Calculated properties

| Compound | Space group | System | Functional | Remark | Result |
|---|---|---|---|---|---|
| ordered TiTe₁.₂₅S₀.₇₅ | Cm | in the unit cell of Hf₄Te₅S₃ | r²SCAN+rVV10 | doubtful: the average over energy may be far from the value at the Fermi level itself, and can even change the other way | DOS within ~0.4 eV of EF 0.408 states/eV per atom |
| SrMgNiPdSi2 | P2/m | - | DFT-r2SCAN | - | DOS within ~0.4 eV of EF 0.413 states/eV per atom |
| Ir-In compound IrIn₂ | Fddd | (001)-plane biaxial strain: -1.5% | r²SCAN+SOC | - | DOS within ~0.4 eV of EF 0.516 states/eV per atom |
| Gd2Ni8SnGe | Immm | - | DFT-HSE06 | - | DOS within ~0.4 eV of EF 0.439 states/eV per atom; near-EF spin polarization 5.65 %; maximum site-projected spin moment 7.034 μ_B |